TaSi2C3 (I-4m2), (100) surface, 6.3 Å film | DFT (r2SCAN) | E_vac − E_CBM: 4.02 eV
HfZrAuAg (P4mm), (110) slab, 4.9 Å thin film | DFT (r2SCAN) | work function: 4.13 eV
Co2Ag5Al (P4mm) | DFT-PBEsol | magnetic moment per atom: 0.22 μ_B/atom
Zr3VCo2 (Fmm2) | DFT (r2SCAN) | mean density of states in a window of roughly ±0.4 eV centred on E_F: 1.216 states/eV per atom
ordered Ga0.5Al0.5O (R-3m), point defect Pb_Al, Pb doping level: 25% | DFT-PBEsol | mean density of states in a window of roughly ±0.4 eV centred on E_F: 0.136 states/eV per atom
ordered Mg0.5Hg0.25Zn0.25S (R3m) | DFT (r2SCAN) | formation enthalpy: -1.12 eV atom⁻¹
Ga3AlN3P (R3m) | TM | formation enthalpy: -0.47 eV atom⁻¹
GdCuO3 (Pnma), (100) surface, 9.4 Å film | DFT-PBEsol | largest atomic spin magnetic moment: 6.868 Bohr magnetons
ordered Cd0.4Hg0.6Se0.4Te0.5S0.1 (Pm) | PET-OMat-S (machine-learned potential) | average volume per atom: 33.1 Å³ per atom
GaAlSe3 (Cmc2_1) | PBEsol+D3(BJ) | calculated band gap E_g: 0.90 eV
ordered GaSe0.5S0.5 (R3m), free-standing 2D crystal, 3L | rSCAN (remark: doubtful) | ionization potential (IP): 5.46 eV
WB2 (C2/m) | DFT (r2SCAN) | mean density of states in a window of roughly ±0.4 eV centred on E_F: 0.267 states/eV per atom
YbZn11 (I4_1/amd), point defect In_Zn (site 1 of 3), 1/22 substitution | DFT-PBEsol | mean density of states in a window of roughly ±0.4 eV centred on E_F: 0.824 states/eV per atom
Ba4N2HBr (R-3m) | DFT-PBEsol | lowest zone-center optical phonon frequency (negative if imaginary): 22.33 cm⁻¹
CaZnGa3 (I-4m2), (100) slab, 4.2 Å thin film | DFT (r2SCAN) | work function: 3.83 eV
AgOF (C2/m), (010) slab, 9.6 Å thin film | hybrid DFT (HSE06) | calculated minimum vertical band gap: 0.746 eV
ordered Mg0.125Cd0.375Hg0.5Te (Pm), point defect Pb_Hg (site 1 of 4), 1/8 substitution | hybrid DFT (HSE06) | ΔE_sub: 0.39 eV
Hg6SSe5 (P1), point defect Br_Se (site 5 of 5), 1/10 substitution | hybrid DFT (HSE06) | calculated occupied-unoccupied gap: 0.000 eV
ordered In0.8Al0.2P0.8Sb0.2 (Imm2), (100) slab, 8.4 Å thin film | r2SCAN+D4+SOC (remark: doubtful: it includes the strain energy of another functional's geometry) | surface energy: 0.74 J/m^2
Na3POS3 (Cmc2_1), point defect O_i×, pure-element reservoirs, 32-atom supercell | hybrid DFT (HSE06) | E_f: -0.91 eV
ordered Cd0.25Zn0.75Se0.5Te0.5 (Pmm2) | hybrid DFT (HSE06) | calculated maximum gap around the Fermi energy: 1.625 eV | calculated occupied-unoccupied gap: 1.625 eV
Ba2OHI (C2/m) | HISS | calculated minimum vertical band gap: 5.068 eV | harmonic mean of the directional hole effective masses: 2.003 m₀
Ca3Bi2Sb (P6_3/mcm), point defect Ti_Ca, Ti doping level: 16.7% | r2SCAN+D3(BJ)-ATM (remark: doubtful) | total magnetic moment per cell: 0.500 Bohr magnetons | largest atomic spin magnetic moment: 0.565 Bohr magnetons
CdVO3 (Pnma) | r2SCAN+D3(BJ) | largest atomic spin magnetic moment: 0.774 Bohr magnetons